Computed values

Within r2SCAN+rVV10, an unsupported 6-cation-layer slab model of the rutile (P42/mnm) TiO2 (110) surface (2×1 cell, bare, doped with 1 La for Ti and 1 interstitial H per 38 Å² cell, dopants in the middle layers) (remark: not checked against measurements) is found to have a solution energy (taking up hexagonal La2O3 and H2O and giving off rutile TiO2) of 1.656 eV per La and a magnitude of the dopant-induced change in the vacuum potential step across the slab of 1.80 eV.
Within r2SCAN+rVV10, a freestanding (101)-oriented tetragonal HfO2 (P42/nmc) thin film with a thickness of 6 cation layers (indexed on a 3.6 × 3.6 × 5.2 Å cell, with 2 H2O taken up on each face, doped with 1 La for Hf and 1 interstitial H per 45 Å² cell, dopants in the outermost cation layer at the face with the lower vacuum level before doping) (remark: not checked against measurements; includes the doped film's leaving its phase) is found to have a solution energy relative to hexagonal La2O3, H2O and monoclinic HfO2 of -1.930 eV per La.
Within LDA on r2SCAN+rVV10 geometries, a free-standing (100) film of 6 cation layers cut from polar orthorhombic (Pca21) Hf0.5Zr0.5O2 (polar axis c, Hf and Zr in alternate planes, 1×2 cell, bare, doped with 1 La for Hf and 1 F for O per 51 Å² cell, dopants in the outermost cation layer at the face with the lower vacuum level before doping) (remark: not checked against measurements; the doped film is only metastable) is found to have a La solution energy with hexagonal La2O3 and HF as sources and monoclinic HfO2 and H2O as sinks of -2.599 eV per La and a dopant-induced change in the vacuum energy difference across the slab (surface with higher E_vac before doping minus the opposite surface) of 0.85 eV.
Within LDA on r2SCAN+rVV10 geometries, a freestanding (-111)-oriented monoclinic ZrO2 (P21/c) thin film with a thickness of 6 cation layers (with 2 H2O taken up on each face, doped with 1 La for Zr and 1 interstitial H per 44 Å² cell, dopants in the second cation layer) (remark: not checked against measurements) is found to have a solution energy relative to hexagonal La2O3, H2O and monoclinic ZrO2 of 0.247 eV per La.